Calculated properties

Compound, Space group, Case, Method, Remark, Result
Cd3MnO4, #221, -, LDA, -, density of states within about 0.4 eV of the Fermi level 0.078 states/eV per atom; largest spin moment on one atom 4.151 μB
GeSe4Sn, #164, "+1.5% shear, axes [0001] and [1-100]", PBE+D3, -, density of states within about 0.4 eV of the Fermi level 0.282 states/eV per atom; energy relative to the unstrained cell -0.526 meV/atom; shear stress -0.160 GPa
Pd4Se3S5, R3, -, r2SCAN, -, density of states within about 0.4 eV of the Fermi level 0.564 states/eV per atom
Co2PdRuSi8, #47, at p = 4 GPa, PBEsol, -, density of states within about 0.4 eV of the Fermi level 0.307 states/eV per atom
C14 Laves phase NbFe2, P63/mmc, +2% biaxial strain in the (0001) plane, PBEsol, -, density of states within about 0.4 eV of the Fermi level 1.412 states/eV per atom; spin polarisation near the Fermi level -5.56 %; largest spin moment on one atom 1.416 μB
Ge4Ir5Ni3, #25, at p = 6 GPa, PBEsol, -, density of states within about 0.4 eV of the Fermi level 0.562 states/eV per atom
cobalt(II) selenide (CoSe), #63, biaxially strained by +2% in the (001) plane, RPBE, -, density of states within about 0.4 eV of the Fermi level 0.900 states/eV per atom; largest spin moment on one atom 1.040 μB
Hf5NbC3N3, P3m1, on the lattice of Ti5NbC3N3, PBE, -, density of states within about 0.4 eV of the Fermi level 0.219 states/eV per atom
LaAu2, Imma, -, PBE+D3(BJ), -, density of states within about 0.4 eV of the Fermi level 0.696 states/eV per atom
RuIr2NbO8, Imm2, -, PBEsol, -, density of states within about 0.4 eV of the Fermi level 0.416 states/eV per atom
C5GeSn6, #156, at p = 4 GPa, LDA, -, density of states within about 0.4 eV of the Fermi level 0.161 states/eV per atom
Nb4S3Se5, #156, "(0001) biaxial strain, ε_∥ = +3%, ε_⊥ = 0", PBE, "doubtful: the average over energy may be far from the value at the Fermi level itself, and can even change the other way", density of states within about 0.4 eV of the Fermi level 0.738 states/eV per atom
As4Co4Cu4LaY, #6, -, r2SCAN, -, density of states within about 0.4 eV of the Fermi level 0.467 states/eV per atom; spin polarisation near the Fermi level -49.17 %; largest spin moment on one atom 1.537 μB
Co2LiO4, #74, -, r2SCAN, not the ground state, density of states within about 0.4 eV of the Fermi level 0.275 states/eV per atom; spin polarisation near the Fermi level -52.80 %; largest spin moment on one atom 2.773 μB
Ta3Nb4N7, C2/m, at 3 GPa, PBEsol, -, density of states within about 0.4 eV of the Fermi level 0.383 states/eV per atom
Th2P2SeS, P21/m, at 3 GPa, LDA, -, density of states within about 0.4 eV of the Fermi level 0.276 states/eV per atom
S2SnZn, #140, lattice fixed to that of SnZnSe2, PBEsol, -, density of states within about 0.4 eV of the Fermi level 0.352 states/eV per atom
MgCr4O8, F-43m, no spin, PBE, doubtful, density of states within about 0.4 eV of the Fermi level 0.561 states/eV per atom
Hf2Se8VZr, #164, biaxially strained by +2% in the (0001) plane, PBE+D3(BJ), -, "density of states within about 0.4 eV of the Fermi level 0.329 states/eV per atom; spin polarisation near the Fermi level 58.22 %; largest spin moment on one atom 1.317 μB; energy relative to the unstrained cell 6.805 meV/atom; mean in-plane stress, positive in tension 2.308 GPa"
Al4ZrC4, P-3m1, +3% shear strain between [11-20] and [0001], r2SCAN+D3(BJ), -, density of states within about 0.4 eV of the Fermi level 0.104 states/eV per atom
NbS4Te4W3, #6, biaxially strained by +2.4% in the (010) plane, PBE+D3(BJ), -, "density of states within about 0.4 eV of the Fermi level 0.345 states/eV per atom; energy relative to the unstrained cell 6.535 meV/atom; mean in-plane stress, positive in tension 2.001 GPa"
Ag3LiO6Rh2, #12, +3% axial strain in the [001] direction, PBE, -, "density of states within about 0.4 eV of the Fermi level 0.484 states/eV per atom; spin polarisation near the Fermi level -42.12 %; largest spin moment on one atom 0.564 μB; energy relative to the unstrained cell 4.746 meV/atom; uniaxial stress, positive in tension 4.191 GPa"
C3NbTaV, #12, "C2/m site ordering, fraction of unlike pairs = 56%", PBE, -, density of states within about 0.4 eV of the Fermi level 0.440 states/eV per atom
NbO4V, #7, -, SCAN, -, density of states within about 0.4 eV of the Fermi level 0.160 states/eV per atom; spin polarisation near the Fermi level 86.16 %; largest spin moment on one atom 1.735 μB